Q: What does r2SCAN give for perovskite VCdO3(1 1 1) [No. 62]?
A: The surface energy is 0.9 J/m2.

Q: What does r2SCAN give for intermetallic Co4RuGa(2 0 -1) [No. 12]?
A: The surface energy is 2.1 J/m2.

Q: What does r2SCAN give for intermetallic Ag3Au4(0 1 5) [No. 71]?
A: The surface energy is 1.0 J/m2.

Task: estimate the r2SCAN result for the (2 1 3) surface plane of lithium thallium copper selenide LiTl2CuSe4 [No. 82].
Answer: surface energy 0.4 J/m2

Task: estimate the r2SCAN+rVV10 result for the (01-15) surface plane of magnesium zirconium oxide MgZrO3 [No. 148].
Answer: surface energy 1.5 J/m2

Q: What does r2SCAN give for the (111) surface of Li2CuAl [F-43m]?
A: The surface energy is 0.8 J/m2.

Task: estimate the r2SCAN result for intermetallic Hf6Os7Al16(1 0 0) [No. 225].
Answer: surface energy 2.1 J/m2

Q: What does r2SCAN give for Ga2ZnSiAs4(1 1 0) [No. 121]?
A: The surface energy is 0.8 J/m2.

Task: estimate the r2SCAN+rVV10 result for Sb2N5F11(0 0 1) [No. 15].
Answer: surface energy 0.2 J/m2

Q: What does r2SCAN give for CdMgSeS(11-20) [No. 156]?
A: The surface energy is 0.4 J/m2.

Task: estimate the r2SCAN result for the (2 0 1) surface plane of chromium boride Cr3B2 [No. 127] (NSP calculation).
Answer: surface energy 3.2 J/m2

Q: What does r2SCAN give for the (10-11) surface of MnPdGe [P-62m]?
A: The surface energy is 1.1 J/m2.

Q: What does PBEsol give for intermetallic ZrIrSn(10-11) [No. 189]?
A: The surface energy is 1.6 J/m2.

Task: estimate the r2SCAN result for intermetallic Dy3Cu2Ga3(0 1 0) [No. 63].
Answer: surface energy 1.0 J/m2

Task: estimate the r2SCAN result for the (1 0 1) surface plane of copper palladium sulfide CuPdS2 [No. 12].
Answer: surface energy 0.3 J/m2

Task: estimate the r2SCAN result for intermetallic SrBi2(1 0 -2) [No. 11].
Answer: surface energy 0.4 J/m2

Q: What does r2SCAN give for intermetallic Nd3Pd5Sn5(3 1 3) [No. 12]?
A: The surface energy is 1.0 J/m2.

Task: estimate the r2SCAN result for the (102) surface of Cu3AsSe4 [I-42m].
Answer: surface energy 0.3 J/m2

Task: estimate the r2SCAN result for intermetallic Pd3Cd(1 1 1) [No. 139].
Answer: surface energy 1.4 J/m2

Task: estimate the r2SCAN+rVV10 result for the (100) surface of PbSn3 [P-4m2] (remark: perhaps lowered by a distortion).
Answer: surface energy 0.7 J/m2

Task: estimate the r2SCAN result for the (3 1 -1) surface plane of manganese titanium oxide Mn2Ti3O8 [No. 12].
Answer: surface energy 0.8 J/m2

Q: What does r2SCAN+rVV10 give for the (1 1 0) surface plane of realgar (As4S4)?
A: The surface energy is 0.2 J/m2.

Q: What does r2SCAN give for intermetallic Fe5Pt6Ga(0 0 1) [No. 71]?
A: The surface energy is 2.0 J/m2.

Q: What does r2SCAN give for the (01-18) surface of Ta3Mo2 [R-3m]?
A: The surface energy is 3.0 J/m2.

Task: estimate the r2SCAN result for C40 NbSi2(10-12) [No. 180].
Answer: surface energy 2.2 J/m2

Task: estimate the r2SCAN result for the (3 1 -2) surface plane of cobalt titanium sulfide CoTi4S8 [No. 12].
Answer: surface energy 0.4 J/m2

Q: What does r2SCAN give for the (102) surface of LiCaBi [Pnma]?
A: The surface energy is 0.7 J/m2.

Q: What does r2SCAN give for the (112) surface of HfZn2Ge [P4/mmm]?
A: The surface energy is 1.2 J/m2.

Q: What does r2SCAN+rVV10 give for intermetallic La3Pd4Ga7(1 1 2) [No. 12]?
A: The surface energy is 1.2 J/m2.

Q: What does r2SCAN give for intermetallic V6Fe7(11-20) [No. 166]?
A: The surface energy is 2.5 J/m2.

Q: What does r2SCAN give for the (114) surface of Ga16Ge8OS7 [I-4]?
A: The surface energy is 0.7 J/m2.

Task: estimate the r2SCAN result for intermetallic CaPt5(21-30) [No. 191].
Answer: surface energy 1.7 J/m2